* ferroelectric Pca2_1 HfO2(001) film sandwiched between Mo(110) electrodes under short-circuit conditions, 8 cation planes thick, bcc Mo strained to fit the film, abrupt single-domain model, polarization counted from cubic fluorite, with 1/2 O added and 1/2 H added for each outermost cation at its top interface, polarized away from the top interface: RPBE on r²SCAN+rVV10 geometries (remark: not checked against measurements; includes any change in the interface's reconstruction) reaction energy for hydroxylating the stoichiometric interface from O2 and H2 at 0 K, uncorrected -3.68 eV per OH added
* reaction Ru(acac)2(CO)2* + O* → Ru(acac)(CO)2* + CH3C(O)2CHC(CH3)O* on Ru(10-15), acac: acetylacetonate: harmonic transition-state theory on rev-vdW-DF2 (remark: this method missed its lab check on barriers; the barrier may be far too high, as the path may not begin at the reactant's lowest pose; DFT didn't follow the whole path) log10 of the forward rate constant in s⁻¹ at 200 °C, per site at unit coverages -3.7, log10 of the forward rate constant in s⁻¹ at 300 °C, per site at unit coverages -0.8, log10 of the forward rate constant in s⁻¹ at 400 °C, per site at unit coverages 1.3
* the reaction SiHCl3* → SiHCl2* + Cl* on Si-terminated CoSi2(111) precovered with 6.3 CH2CHCH2 per nm², 1.12 nm² cell: RPBE//rev-vdW-DF2 (remark: not checked against measurements; the surface itself rearranges; the layer rearranges into a higher form than its reference, and a lower one may exist; an adsorbed state may be short-lived; the search may have missed a lower arrangement of the layer) energy change of the surface reaction, each species adsorbed on its own 1.56 eV
* an O vacancy near the interface of HfO2/SiO2 on Si(110), 0.3 Å into the amorphous SiO2 from interface 2, the first interface of SiO2 with HfO2, at a site bonded to 1 Hf + 1 Si: HSE06 (remark: one site in one model; a metastable level; includes a wider rearrangement of the stack; this method missed its lab check; includes rebonding) mass-weighted displacement ΔQ between charge states +1 and 0 20.7 amu^½ Å
* monolayer of SnS-type Ge2STe whose upper sublayer holds Ge and S and whose lower sublayer holds Ge and Te, uniform polarization reversal, lattice kept fixed, s = all-atom arc length along the path: r²SCAN+rVV10 (remark: not checked against measurements; the gap closes away from the polar form, so it's sensitive to the k-mesh) E_rel at s = 5.11 Å (reference: s = 0) 0.2 meV per 4-atom cell
* 4H-SiC (P63mc), As on Si's site next to F on C's site, 4H polytype, charge 0, C1 symmetry, atom: the defect's F, with 2 Si as neighbours: HSE06 at r²SCAN's lattice Einstein wavenumber ν̃_E in the stiffest direction with the remaining atoms held fixed 649 cm⁻¹
* aqueous-phase Si–C scission by NH2O⁻ in the SiF3-CH2SiH3 cluster model of SiC or SiCO, plus 3 explicit H2O, etchant conc. 1 M, proceeding associatively: ωB97M-V/C-PCM//B3LYP-D4 (remark: this method missed its lab check; the change with temperature is unreliable) log10 of the per-bond transition state theory rate in s⁻¹ at 80 °C in 1 M etchant -8.2
* monoclinic ZrO2 (P21/c), Ge on Zr's site next to Ta on Zr's site, charge -1: r2SCAN net Bader charge of one oxygen atom located 3.3 Å from the centre of the defect -1.31 e, net Bader charge of one oxygen atom located 3.4 Å from the centre of the defect -1.31 e, net Bader charge of one oxygen atom located 3.6 Å from the centre of the defect -1.29 e, average Bader charge of 2 O atoms 3.7 Å from the defect center -1.29 e, net Bader charge of one zirconium atom located 4.1 Å from the centre of the defect 2.67 e, net Bader charge of one oxygen atom located 4.4 Å from the centre of the defect -1.30 e
* amorphous indium gallium zinc oxide with an atomic ratio of In:Ga:Zn = 1:2:1, Ga atom (bonded to 4 O; 2.46 Å from the defect) at interstitial H (charge -1; as a hydroxyl; nearest metals Ga at 2.5 Å, In at 2.7 Å, In at 3.0 Å, Ga at 3.1 Å and Zn at 3.1 Å): LAK on r²SCAN geometries (remark: such values missed their lab check; a learned potential made the glass; it may ionize in a larger cell; metals trap two of the electrons, and in HSE06 such forms are almost never as stable as charge +1) C_Q (e²qQ/h) of ⁷¹Ga 13.7 MHz
* γ-InSe (R3m) doped with Cl on 2% of the Se sites (3.4×10²⁰ cm⁻³), bulk layered crystal, periodic array of neutral dopants, site beside 3 In (in its layer's upper half, along z), at the undoped r2SCAN+rVV10 lattice: r²SCAN on r²SCAN+rVV10 geometries (remark: the same calculation in HSE06 missed its lab check) Δm*_opt/m*_opt due to SOC (rigid-band undoped host, same electron count) 0.0 %
* amorphous MgAl2O4, one Kr atom, at one cell's bottleneck, in a ring of 5 Al and 5 O atoms, centred 1.59 Å from the nearest atom of the undisturbed glass, closest contact Kr to O 2.54 Å, at the transition state: r²SCAN+rVV10 (remark: a learned potential made the glass; bonds of the glass change; a lower path may be missing; the top is approximate, as no saddle converged) q_Bader(Kr) -0.05 e, Δr_max of the host atoms 1.75 Å, strain energy stored in the glass 2.58 eV, ΔE_strain remaining in the host after gas removal 1.53 eV
* a bilayer of α-In2Se3-type In2S3 (fourfold side up) on α-In2Se3-type In2S3 (fourfold side down) in AbBcA BaCcB stacking, under a vertical pressure of 8 GPa, sites lettered from the bottom, anions in capitals: HSE06 on r²SCAN+rVV10 geometries (remark: not checked against measurements; a layer's own planes slip at some shifts, so it may keep its form only by symmetry) calculated VBM–CBM gap 1.36 eV
* reaction Ni(EtCp)* → Ni* + (EtCp)* on Al-terminated Ni2Al3(10-11): harmonic transition-state theory on r²SCAN+rVV10//rev-vdW-DF2 (remark: the same calculation in rev-vdW-DF2 missed its lab check on barriers; the surface itself rearranges; a lower minimum than the products' lies just after the saddle; DFT didn't follow the whole path) log10(k_rev/s⁻¹) at 300 °C, per site at unit coverages 3.9
* cubic SrTiO3 (Pm-3m) doped with Y on 12.5% of the Sr sites (2.1×10²¹ cm⁻³), without spin-orbit coupling, periodic arrangement of neutral dopant atoms, undoped bulk r2SCAN cell dimensions: LAK on r²SCAN geometries (remark: not checked against measurements; forms that distort the whole host were lower) v_doped/v_undoped (band velocity at the Fermi surface, supercell folding corrected) 0.96, spectral weight retained by the unfolded band at E_F 99 %, Y band character at E_F 0.6 %, contribution of the replaced host atom to the band at the Fermi surface before doping 0.1 %
* In-substituted SrZrO3 perovskite (2 In replacing Zr, 1 O vacancy, 8-f.u. cell), stress-free Pm cell, most stable ordering found, pseudocubic frame with a ≤ b ≤ c, single-domain state at 0 K, strain held fixed: PBEsol (remark: the same calculation in r2SCAN+rVV10 missed its lab check) mean static dielectric constant ε_0 29.4, static dielectric constant along a 33.7, static permittivity ε_b 26.9, static k value in the c direction 27.5
* vacuum-separated Hf0.5Zr0.5O2 (100) slab containing 6 cation planes and constructed from the non-centrosymmetric orthorhombic structure (space group Pca2_1), polar axis c, Hf and Zr in alternate planes, 1×2 cell, bare, doped with 1 Ce for Hf per 51 Å² cell, dopants in the second cation layer at the face with the lower vacuum level before doping: PBEsol on r²SCAN+rVV10 geometries (remark: not checked against measurements) solution energy per Ce from fluorite-type (C1) CeO2, precipitating monoclinic HfO2 0.493 eV per Ce, doping-induced change in the vacuum-level step (face with the higher undoped vacuum level minus face with the lower) 0.05 eV
* gaseous HfCl3(O2CH), name: trichloro(formato)hafnium: binary-encounter-Bethe (BEB) theory on G0W0 levels//ωB97X-D3(BJ) (remark: not checked against measurements) σ_ion (total, electron impact, 100 eV) 18.0 Å², σ_ion (total, electron impact, 200 eV) 14.5 Å², σ_ion (total, electron impact, 500 eV) 8.58 Å², σ_ion (total, electron impact, 1000 eV) 5.22 Å²
* amorphous indium gallium zinc oxide with an atomic ratio of In:Ga:Zn = 5:1:3, In atom (bonded to 5 O; to 6 O without the defect; 2.45 Å from the defect) at interstitial H (charge +1; as a hydroxyl; nearest metals In at 2.5 Å, Ga at 2.5 Å, Zn at 2.9 Å, In at 2.9 Å and In at 3.1 Å): HSE06 on r²SCAN geometries (remark: such values missed their lab check, which had only other elements; a learned potential made the glass; includes a lasting rearrangement of the glass) quadrupole coupling constant C_Q of ¹¹⁵In 278 MHz
* the reaction Si3H8* → SiH3SiH2SiH2* + H* on Si-terminated tetragonal MoSi2(112) precovered with 5.6 I per nm², 1.24 nm² cell: RPBE//rev-vdW-DF2 (remark: the barrier may be far too high, as the path may not begin at the reactant's lowest pose; the surface itself rearranges; the layer rearranges into a higher form than its reference, and a lower one may exist; the search may have missed a lower arrangement of the layer) E_TS − E(gas-phase reactant) 2.48 eV
* transformation of HF plus Ge(OH)2(GeH3)(OGeH3) into GeH3(OH) plus GeF(OH)2(GeH3) under aqueous conditions, pure water as a continuum only, non-dissociated solutes at 1 mol/L: ωB97M-V/SMD//B3LYP-D4 (remark: checked against only a few measurements; the continuum hydrates HF too weakly) ΔG at 25 °C -35.4 kJ/mol, electronic energy change of the reaction -30.1 kJ/mol
* gaseous Y(NH2)(NMe2)2, name: amidobis(dimethylamido)yttrium: binary-encounter-Bethe (BEB) theory on G0W0 levels//ωB97X-D3(BJ) (remark: not checked against measurements) σ_ion (total, electron impact, 8 eV) 0.0676 Å², σ_ion (total, electron impact, 10 eV) 1.11 Å², σ_ion (total, electron impact, 12 eV) 2.60 Å², σ_ion (total, electron impact, 15 eV) 5.38 Å², σ_ion (total, electron impact, 20 eV) 11.1 Å², σ_ion (total, electron impact, 30 eV) 18.8 Å²
* Ga vacancy near the pseudomorphic Al0.5Ga0.5N/GaN(0001) interface, 6.2 Å inside GaN from its Ga-polar (0001) interface with Al0.5Ga0.5N (interface 1), bonded to 4 N: HISS (remark: one site in one model; a metastable level in HSE06; the defect moves or rebonds away from this site; the same calculation in HSE06 missed its lab check) thermodynamic charge transition level ε(+3/+2) referenced to the GaN valence band maximum 1.39 eV
* the reaction Cu(hfac)(vtms)* → Cu(CF3C(O)CC(CF3)O)(vtms)* + H* on Al-terminated θ-CuAl2(001) precovered with 21.9 Cu per nm², 1.83 nm² cell, hfac: hexafluoroacetylacetonate, vtms: vinyltrimethylsilane, SiC5H12: harmonic transition-state theory on RPBE//rev-vdW-DF2 (remark: the surface itself rearranges; counts from the reactant's rearranged layer; the top may be too high, as its layer is in a higher form than the reactant's; the layer is metastable; may be too fast, as any rise to the separated fragments isn't counted) log10 of the reaction probability per gas-surface collision at 300 °C -21.4
* free-standing HfO2 slab (parent phase: cubic Fm-3m, orientation: (111), cation layers: 5), after adsorption of 1 HF per 44 Å² on each of the two surfaces: r²SCAN+rVV10 (remark: not checked against measurements; the film left that phase as it relaxed, and what it became depends on the search; the bare film was held to its symmetry) integral adsorption energy per HF, starting from the uncovered film (negative for exothermic uptake) -2.705 eV